Q: What does DFT (PBEsol) give for PbCd2S3 [Imm2]?
A: The volume is 27.6 Å³/atom.

Task: estimate the DFT (PBEsol) result for HfSi3C4 [P-4m2] (remark: doubtful).
Answer: static permittivity 14.1

Q: What does DFT (PBEsol) give for BaAgGe3 [I4mm]?
A: The density of states within about 0.2 eV of the Fermi level is 0.226 states/eV per atom, the Drude plasma energy (mean over directions) is 4.878 eV, the Drude plasma energy (in the basal plane) is 5.776 eV, the Drude plasma energy (along c) is 2.162 eV, the resistivity times mean free path, ρλ (mean over directions) is 20.90 10⁻¹⁶ Ω m² and the resistivity times mean free path, ρλ (in the basal plane) is 15.21 10⁻¹⁶ Ω m².

Q: What does optB88-vdW give for AlGaSb2 [P-4m2]?
A: The volume is 30.3 Å³/atom.

Q: What does DFT (r2SCAN) give for Ta5V [P4/mmm] (uniaxial [110] strain of +1.5%)?
A: The density of states within about 0.2 eV of the Fermi level is 1.411 states/eV per atom, the energy relative to the unstrained cell is 2.058 meV/atom and the uniaxial stress, positive in tension is 2.388 GPa.

Q: What does DFT (r2SCAN) give for WTi3N4 [Pmm2]?
A: The volume is 9.8 Å³/atom.

Q: What does HISS give for K3Ta2BiO9 [P-3m1] (remark: without LO-TO splitting)?
A: The top optical phonon is 932 cm-1.

Task: estimate the DFT (PBEsol) result for Al4PAs2Sb [R3m] (+3% strain along [0001], no Poisson relaxation).
Answer: energy relative to the unstrained cell 8.683 meV/atom and uniaxial stress, positive in tension 3.890 GPa

Q: What does revTPSS give for MgAuCuGa [F-43m]?
A: The density of states within about 0.2 eV of the Fermi level is 0.218 states/eV per atom and the mean Fermi velocity is 12.65 10⁵ m/s.

Task: estimate the DFT (r2SCAN) result for Cs2NaZnF6 [Fm-3m] (remark: without LO-TO splitting).
Answer: top optical phonon 408 cm-1

Q: What does DFT (LDA) give for Cd3In3P3SeS2 [Cm]?
A: The hole mass (harmonic mean over directions) is 0.111 m_e.

Task: estimate the DFT (r2SCAN) result for BaSrBiTaO6 [Cm].
Answer: hole mass (harmonic mean over directions) 0.482 m_e and highest zone-centre vibration of the computed cell 768.1 cm⁻¹

Task: estimate the PET-OMat-S (machine-learned potential) result for KRhS2 [R-3m].
Answer: elastic constant C11 81.24 GPa, elastic constant C12 31.31 GPa, elastic constant C13 26.22 GPa, elastic constant C33 128.0 GPa and elastic constant C44 -23.03 GPa

Q: What does DFT (PBEsol) give for CaMgSc4In6 [C2/m]?
A: The density of states within about 0.4 eV of the Fermi level is 0.703 states/eV per atom, the shear modulus (Hill average) is 31.12 GPa, the Young's modulus (Hill average) is 79.82 GPa, the highest zone-centre vibration of the computed cell is 241.4 cm⁻¹, the energy of mixing from MgSc2In3 and CaSc2In3 in the Cmmm structure is 14.13 meV/atom and the Poisson's ratio (Hill average) is 0.282.

Q: What does DFT (PBEsol) give for rock-salt BaO [Fm-3m] (at 8 GPa)?
A: The volume is 19.0 Å³/atom.

Task: estimate the rVV10 result for TeAsCl [P3m1] (remark: without LO-TO splitting).
Answer: top optical phonon 228 cm-1

Task: estimate the vdW-DF3-opt1 result for SrMgSn3 [I-4m2].
Answer: energy of formation -0.37 eV/atom

Task: estimate the hybrid DFT (HSE06) result for ScGaN2 [P3m1] (uniaxial [1-100] strain of -1.5%).
Answer: volume 12.8 Å³/atom

Task: estimate the HSE03 result for LaZnPO [R-3m] (-3% uniaxial strain along [11-20]) (remark: without LO-TO splitting).
Answer: top optical phonon 420 cm-1

Task: estimate the PET-MAD-S 1.6 (machine-learned potential) result for Y4NS3 [I4/mmm].
Answer: elastic constant C44 37.25 GPa, Poisson's ratio (Hill average) 0.256, longitudinal speed of sound in a polycrystal 5.895 km/s, transverse speed of sound in a polycrystal 3.375 km/s and elastic Debye temperature 413.4 K

Q: What does GW (G0W0@r2SCAN) give for RbTaF6 [Fm-3m] (+1% uniaxial strain along [111])?
A: The calculated smallest direct gap is 11.42 eV.

Q: What does DFT (PBEsol) give for C40 WSi2 (uniaxial [11-20] strain of +0.8%)?
A: The lowest optical phonon at the zone centre (negative if imaginary) is 154.7 cm⁻¹.

Q: What does DFT (r2SCAN) give for Mg2CdZn2Te5 [Imm2] (remark: without LO-TO splitting)?
A: The top optical phonon is 296 cm-1.

Task: estimate the r2SCAN+D3(BJ) result for GaBNAs [P-6m2] (+1% biaxial strain in the (0001) plane).
Answer: energy relative to the unstrained cell 5.202 meV/atom and mean in-plane stress, positive in tension 5.164 GPa